Computed values

Calculations on Ti4InAs3 (titanium indium arsenide) (space group P6_3/mmc) (biaxially strained by +1% in the (11-20) plane) with r2SCAN meta-GGA yield a cell parameter a of 3.615 Å, a unit-cell parameter c of 26.49 Å, a volumetric mass density of 5.940 g/cm3, a mean nearest-neighbor separation of 2.587 Å, a minimum first-shell distance around In of 2.985 Å and a largest In–ligand distance in the first coordination shell of 2.994 Å.
With HSE03, we obtain for Mo3GaC2 (space group P63/mmc) (on the lattice of Nb3GaC2) a density of states within about 0.4 eV of the Fermi energy of 0.614 states/eV per atom.
Calculations on the Co-Ag compound Co4Ag (space group R-3m) with GGA-PBEsol yield a volume of 12 Å³ per atom.
Calculations on Hf2Ag2ZnF14 (space group C2/m) (at 2.5 GPa) with HSE06 hybrid DFT yield a theoretical band gap Eg of 1.0 eV.
Calculations on C28H24N2O4Te4 (space group P-1) with HSE06+D3 yield a theoretical smallest direct gap of 1.557 eV.
Calculations on HfV3O6 (hafnium vanadium oxide) (space group R-3) (biaxially strained by -0.8% in the (0001) plane) with r2SCAN meta-GGA yield a volume of 12 Å³ per atom.
With HSE06+D3, we obtain for C16H4Cl4N4 (space group P-1) a cell parameter a of 5.842 Å, a lattice constant b of 6.148 Å, a unit-cell parameter c of 10.71 Å, a volumetric mass density of 1.774 g/cm3, a mean nearest-neighbor separation of 1.314 Å and a minimum first-shell distance around Cl of 1.705 Å.
With SevenNet-l3i5 (machine-learned potential), we obtain for Cs2CaZn2S4 (cesium calcium zinc sulfide) (space group C2/m) (uniaxially strained by +2% along [010]) a total energy per atom referenced to zero strain of 1.528 meV per atom and a longitudinal stress in uniaxial tension (+) or compression (−) of 0.872 GPa.
Calculations on Pb7S3Se3Te (space group R3m) (+1% biaxial strain in the (0001) plane) with r2SCAN meta-GGA yield an out-of-plane strain normal to (0001) of -1.040 %.
Calculations on the Mn-Fe-Co compound MnFeCo6 (space group Pmmm) with r2SCAN meta-GGA (remark: doubtful) yield a relative energy vs. Cmmm ordering of 0.782 meV per atom.
With HSE06 hybrid DFT, we obtain for Pb3ZnS3Se (space group Pmmm) (remark: doubtful: it includes the strain energy of another functional's geometry) an E_form of -0.5 eV/atom.
With DFT-LDA, we obtain for FeCoB2 (iron cobalt boride) (space group Amm2) a density of states within about 0.2 eV of the Fermi energy of 0.733 states/eV per atom, a mean Fermi speed of 1.899 10⁵ m/s, a spin polarization near the Fermi level of -23.66 % and a maximum local spin moment of 0.676 μB.
With GGA-PBEsol, we obtain for the Mo-Zn compound MoZn6 (space group Fm-3m) a density of states within about 0.2 eV of the Fermi energy of 0.731 states/eV per atom, a G_VRH of 49.86 GPa, a Young's modulus E in the Hill approximation of 130.1 GPa, a C11 of 148.8 GPa, a C12 of 92.45 GPa and a C44 of 73.05 GPa.
Calculations on WNi5Al4 (space group P4/mmm) (-3% biaxial strain in the (001) plane) with v2-sregTM yield a density of states within about 0.2 eV of the Fermi energy of 0.584 states/eV per atom.
Calculations on CoNi6Sb (cobalt nickel antimonide) (space group P4/mmm) (biaxially strained by -0.5% in the (110) plane) with GGA-PBEsol yield a magnetic moment per atom of 0.5 Bohr magnetons per atom.
Calculations on IrIn2BiO8 (space group Cmmm) (+1.6% biaxial strain in the (001) plane, other dimensions held) with BEEF-vdW yield a magnetic moment per atom of 0.2 Bohr magnetons per atom.